Computed values

HfSnPt2Se8 (P2/m, No. 10) by HSE06 -> calculated band gap 0.8 eV
InSO3H (P-1), on the lattice of InSeO3H by optB86b-vdW -> calculated band gap 1.3 eV
YIr3Si2 (P6/mmm, No. 191) by HSE06 -> calculated band gap 0.0 eV
MgSbTe2I (C2/m, No. 12) by HSE06 -> calculated band gap 1.8 eV